Computed values

Compound  Case  Theory  Average bismuth–carbon bond length [angstrom]  Closest approach of hydrogen atoms in different molecules [angstrom]  Closest approach of carbon and hydrogen atoms in different molecules [angstrom]  Closest approach of carbon atoms in different molecules [angstrom]  Closest approach of bismuth atoms in different molecules [angstrom]
solid Bi(Me)3  crystal of discrete molecules packed in P-1, 2 f.u. in the primitive cell  rev-vdW-DF2  2.290  2.36  3.11  3.82  3.92